| formula | symmetry | system | method | remark | result |
|---|---|---|---|---|---|
| BaCaMg2 | C2/m | - | HSE06 | - | D(E) averaged from about 0.4 eV below to about 0.4 eV above E_F 0.782 states/eV per atom |
| WNb2AlC2 | P3m1 | - | HSEsol | - | D(E) averaged from about 0.4 eV below to about 0.4 eV above E_F 0.344 states/eV per atom |
| Zr8Pt2AgAu | I4/mmm | (100) in-plane biaxial strain of -1.6% | r²SCAN-L | - | D(E) averaged from about 0.4 eV below to about 0.4 eV above E_F 0.645 states/eV per atom |
| TbCo2Si2 | I4/mmm | - | PBEsol | - | D(E) averaged from about 0.4 eV below to about 0.4 eV above E_F 1.722 states/eV per atom; spin polarization near the Fermi level -61.85 %; highest zone-center phonon frequency of the computed cell 417.3 1/cm; maximum spin magnetic moment on a single atom 5.961 μB |
| Ba4Ca3ScSb4 | I-42m | - | HSE06 | doubtful: the average over energy may be far from the value at the Fermi level itself, and can even change the other way | D(E) averaged from about 0.4 eV below to about 0.4 eV above E_F 0.968 states/eV per atom |
| WTiC2 | P31m | - | LDA | - | D(E) averaged from about 0.4 eV below to about 0.4 eV above E_F 0.471 states/eV per atom |
| LaAgHgGa2 | F222 | - | PBEsol+D3(BJ) | - | D(E) averaged from about 0.4 eV below to about 0.4 eV above E_F 0.411 states/eV per atom |
| Ti4Co7Ni | P2/m | - | r²SCAN | - | D(E) averaged from about 0.4 eV below to about 0.4 eV above E_F 1.307 states/eV per atom; highest zone-center phonon frequency of the computed cell 388.5 1/cm |
| SiSe2 | P41212 | - | SCAN | - | D(E) averaged from about 0.4 eV below to about 0.4 eV above E_F 0.111 states/eV per atom |
| Sr4ZnAu | P4/mmm | - | HISS | - | D(E) averaged from about 0.4 eV below to about 0.4 eV above E_F 0.989 states/eV per atom |
| MgAl2B6 | R-3m | - | r²SCAN | - | D(E) averaged from about 0.4 eV below to about 0.4 eV above E_F 0.090 states/eV per atom; shear modulus (VRH average) 139.8 GPa; aggregate Young's modulus Y (VRH) 336.6 GPa; highest zone-center phonon frequency of the computed cell 966.8 1/cm; alloy formation enthalpy from the P6/mmm parent compounds AlB2 and MgB2 -41.84 meV atom⁻¹; polycrystalline Poisson's ratio ν (Hill average) 0.203 |
| BaMgAu2Sn | F222 | - | HSE12s | - | D(E) averaged from about 0.4 eV below to about 0.4 eV above E_F 0.405 states/eV per atom |
| Sr2Ru4Si2AsP | Amm2 | - | PBEsol | doubtful: it relaxed to a cell whose proportions differ from the given one's by over 8% | D(E) averaged from about 0.4 eV below to about 0.4 eV above E_F 0.452 states/eV per atom; shear modulus (VRH average) 71.96 GPa; aggregate Young's modulus Y (VRH) 172.6 GPa; highest zone-center phonon frequency of the computed cell 398.2 1/cm; alloy formation enthalpy from the I4mm parent compounds SrRu2SiP and SrRu2SiAs -0.093 meV atom⁻¹; polycrystalline Poisson's ratio ν (Hill average) 0.199 |
| Y2In2Se | C2/m | - | HSE06 | - | D(E) averaged from about 0.4 eV below to about 0.4 eV above E_F 0.205 states/eV per atom |
| Ba3Fe2PbO9 | P-3m1 | - | r²SCAN-L | not the ground state | D(E) averaged from about 0.4 eV below to about 0.4 eV above E_F 0.213 states/eV per atom; spin polarization near the Fermi level -2.14 %; maximum spin magnetic moment on a single atom 3.015 μB |
| NbMo3Se8 | P-6m2 | - | LDA | - | D(E) averaged from about 0.4 eV below to about 0.4 eV above E_F 0.234 states/eV per atom |